Task: estimate the HSE06 result for the (001) surface of BaAgI3 (C2/m) (20.3 Å film).
Answer: electron affinity (EA) 2.22 eV

Task: estimate the v2-sregTM result for a F atom occupying a Cl lattice site in a sheet of ZrSe₂Cl₂ (x_F = 25%) (remark: doubtful).
Answer: electron affinity (EA) 4.35 eV